Simulation summary

r²SCAN on HSE06 geometries gives substitutional Ba on the Hf site in m-hafnia (charge -1, spin 1/2, about C1 symmetry, nucleus: Hf with 7 O at 1.98 to 2.33 Å, 2.28 Å from the atom with the most spin) (remark: this charge is never the stable one; the isotropic part lacks core polarization) a ¹⁷⁷Hf Fermi contact hyperfine interaction of -18.5 MHz and an axial part (A∥ − A_iso)/2 of the ¹⁷⁷Hf hyperfine tensor of -0.58 MHz.